- tetragonal TiCo3 in I4/mmm, #139: DFT-LDA density of states within about 0.4 eV of the Fermi energy 1.409 states/eV per atom, spin polarization near the Fermi level -3.48 %, max. atomic spin moment ms 0.229 Bohr magnetons
- monoclinic Ti2AgAu in P2/m, #10, superlattice with 2/2 periodicity: v2-sregTM density of states within about 0.4 eV of the Fermi energy 0.887 states/eV per atom, spin polarization near the Fermi level 17.42 %, max. atomic spin moment ms 0.839 Bohr magnetons
- orthorhombic MgZnSi in Pmmn, #59, superlattice with 2/2 periodicity: WC density of states within about 0.4 eV of the Fermi energy 0.201 states/eV per atom
- tetragonal Zn2VSe4 in I-4, #82: SCAN density of states within about 0.4 eV of the Fermi energy 0.269 states/eV per atom, spin polarization near the Fermi level 99.45 %, max. atomic spin moment ms 1.245 Bohr magnetons
- monoclinic ordered NbMo2.5W2.5 in P2/c, #13, superlattice with 2/2 periodicity: HSE06 hybrid DFT density of states within about 0.4 eV of the Fermi energy 0.369 states/eV per atom
- Sc2AsBi in R-3m: r2SCAN meta-GGA density of states within about 0.4 eV of the Fermi energy 0.218 states/eV per atom
- tetragonal CaYSeS in P4mm, #99, superlattice with 2/2 periodicity: rMS-RPBEl density of states within about 0.4 eV of the Fermi energy 0.287 states/eV per atom
- BaHgGe in P63/mmc: r²SCAN-L density of states within about 0.4 eV of the Fermi energy 0.267 states/eV per atom
- Nb6CoRh in P-4m2, 2 + 2 superlattice: DFT (PBEsol) density of states within about 0.4 eV of the Fermi energy 0.964 states/eV per atom
- MgHfZrPd in P4mm: SCAN density of states within about 0.4 eV of the Fermi energy 0.546 states/eV per atom
- Rh3Ir in I4/mmm: HLE17 density of states within about 0.4 eV of the Fermi energy 1.443 states/eV per atom
- tetragonal Ni2Al in I4/mcm, #140: HSE06 hybrid DFT density of states within about 0.4 eV of the Fermi energy 0.380 states/eV per atom